WC predicts that a (10-10)-oriented rhombohedral Mg5In surface (space group R32) (7.9 Å slab) has a DOS near EF (about ±0.2 eV) of 0.452 states/eV per atom.

AM05 gives a (100)-oriented tetragonal LaFeGe3 surface (space group I4mm) (4.3 Å slab) a DOS near EF (about ±0.2 eV) of 0.799 states/eV per atom, a spin polarisation near the Fermi level of -53.99 % and a highest spin magnetic moment among all atomic sites of 2.336 μB.

vdW-DF3-opt2 predicts that a neutral vacant Au site (VAu) in trigonal Hf3IrAu2Al3 (space group P31m) (relative to the pure elements, supercell of 27 atoms) (remark: doubtful: it includes the strain energy of another functional's geometry) has a formation energy E_f of 3.22 eV.

HSE06 predicts that a (110)-oriented orthorhombic FePtCu surface (space group Imm2) (8.6 Å slab) (remark: doubtful: it includes the strain energy of another functional's geometry) has a surface energy σ of 1.56 J/m^2.

PBEsol+DMFT predicts that cubic RhSbS (space group P2_13) has a highest long-lived on-site d-electron moment in the paramagnetic (PM) phase of 0.027 μB and a maximum instantaneous local moment of a d shell of 1.162 μB.

r²SCAN+D3(BJ)-ATM predicts that Li substituting for Ge in Ge2N2O (space group Cm) (1 in 12) has a calculated largest energy gap near the Fermi level of 1.874 eV and a calculated energy gap between occupied and unoccupied states of 0.659 eV.

LAK gives a (11-20)-oriented trigonal MgBe2P2 surface (space group P-3m1) (7.3 Å slab) (remark: doubtful: it includes the strain energy of another functional's geometry) a surface energy σ of 0.83 J/m^2.

DSH predicts that a neutral vacant O site (VO) (site 3 of 4) in monoclinic gadolinium disilicate (space group P2_1/c) (simulation box of 44 atoms) has a calculated largest energy gap near the Fermi level of 5.059 eV, a calculated energy gap between occupied and unoccupied states of 5.059 eV, a M_tot per cell of 56 μB and a highest spin magnetic moment among all atomic sites of 6.979 μB.